Calculated properties

HSE06 gives an O vacancy near the interface of orthorhombic Hf0.5Zr0.5O2(100) on amorphous SiO2 (5.7 Å into the orthorhombic Hf0.5Zr0.5O2 from interface 2, at a site bonded to 2 Hf + 1 Zr) (remark: one site in one model; a metastable level; a nearby site is lower; a lower state of another sort isn't counted; this method missed its lab check; includes rebonding) a vertical level above valence band of orthorhombic Hf0.5Zr0.5O2 (charge +1 to 0) of 4.94 eV, a relaxation energy after the vertical transition (charge +1 to 0) of 0.95 eV, a vertical level above valence band of orthorhombic Hf0.5Zr0.5O2 (charge 0 to +1) of 2.94 eV, a relaxation energy after the vertical transition (charge 0 to +1) of 1.05 eV and a mass-weighted displacement ΔQ between the charge states (+1/0) of 4.0 amu^½ Å.